Simulation summary

Mg₃In₂Sn₄ (C2/m, monoclinic) | r2SCAN meta-GGA | density of states at the Fermi level: 0.42 per eV per atom
Pd₉Ag₂Sn (P4/mmm, tetragonal) | r2SCAN meta-GGA | density of states at the Fermi level: 0.85 per eV per atom
Sr₃Ga₂Ge₃ (Cmcm, orthorhombic) | r2SCAN meta-GGA | density of states at the Fermi level: 0.20 per eV per atom
Sr₂PtCu₃Ge₄ (P4̄m2, tetragonal) | r2SCAN meta-GGA | density of states at the Fermi level: 0.44 per eV per atom
La₃Al₄Ge₂ (C2/m, monoclinic) | r2SCAN meta-GGA | density of states at the Fermi level: 0.33 per eV per atom
La₂Pd₃Si (Fmmm, orthorhombic) | r2SCAN meta-GGA | density of states at the Fermi level: 0.66 per eV per atom
Zn₃In₅ (P1̄, triclinic) | r2SCAN meta-GGA | density of states at the Fermi level: 0.34 per eV per atom
ScHfPtZn (F-43m) | r2SCAN meta-GGA | density of states at the Fermi level: 0.83 per eV per atom
Ba2RhPtBi4 (Amm2) | r²SCAN+rVV10 | density of states at the Fermi level: 0.42 per eV per atom
Ba₄SrIn₂ (R3̄m, rhombohedral) | r2SCAN meta-GGA | density of states at the Fermi level: 0.94 per eV per atom
Ba₁₀Bi₄O₃ (I4/mmm, tetragonal) | r²SCAN+rVV10 | density of states at the Fermi level: 0.44 per eV per atom
Cu3Si (Fm-3m) | r2SCAN meta-GGA | density of states at the Fermi level: 0.21 per eV per atom
DyHg (Pm3̄m, cubic) | r2SCAN meta-GGA | density of states at the Fermi level: 0.72 per eV per atom
Ba2CaIr4Ge4 (Cmcm) | r2SCAN meta-GGA | density of states at the Fermi level: 0.46 per eV per atom
CaAgAl (Imma) | r2SCAN meta-GGA | density of states at the Fermi level: 0.42 per eV per atom
Ca₃Pd₂Ge₃ (Cmcm, orthorhombic) | r2SCAN meta-GGA | density of states at the Fermi level: 0.59 per eV per atom
Ba₆P₂I₃Cl (C2/m, monoclinic) | r²SCAN+rVV10 | density of states at the Fermi level: 0.41 per eV per atom
Zr2Al3 (P4/m) | r2SCAN meta-GGA | density of states at the Fermi level: 0.50 per eV per atom
HfRh₃Si₂ (C2/m, monoclinic) | r2SCAN meta-GGA | density of states at the Fermi level: 0.47 per eV per atom
Ti₃Rh₂Cu (Cmmm, orthorhombic) | r2SCAN meta-GGA | density of states at the Fermi level: 0.72 per eV per atom
ErCu₄Cd (F4̄3m, cubic) | r2SCAN meta-GGA | density of states at the Fermi level: 0.44 per eV per atom
Sc2Mg3Zr3 (Amm2) | r2SCAN meta-GGA | density of states at the Fermi level: 0.70 per eV per atom
Y₂MnPt₄Al₃ (P4̄m2, tetragonal) | r2SCAN meta-GGA | density of states at the Fermi level: 0.54 per eV per atom
Ba₂AuAl₇ (P4mm, tetragonal) | r2SCAN meta-GGA | density of states at the Fermi level: 0.33 per eV per atom
Ni₁₂GaSi₃ (P4/mmm, tetragonal) | r2SCAN meta-GGA | density of states at the Fermi level: 0.56 per eV per atom
V₄Cr₅Al (P4/mmm, tetragonal) | r2SCAN meta-GGA | density of states at the Fermi level: 0.82 per eV per atom
ZrTi₂Ge (Cmcm, orthorhombic) | r2SCAN meta-GGA | density of states at the Fermi level: 0.92 per eV per atom
ZrMnB₄ (Pbam, orthorhombic) | r2SCAN meta-GGA | density of states at the Fermi level: 0.25 per eV per atom
Ba₂As₂Se₅ (Cc, monoclinic) | r²SCAN+rVV10 | density of states at the Fermi level: 0.23 per eV per atom
CaNbGe (P4/nmm) | r2SCAN meta-GGA | density of states at the Fermi level: 0.53 per eV per atom
FeCo₆Pt₁₂ (R3̄, rhombohedral) | r2SCAN meta-GGA | density of states at the Fermi level: 0.79 per eV per atom
Ba2AuHfTe5 (Cmc21) | r²SCAN+rVV10 | density of states at the Fermi level: 0.27 per eV per atom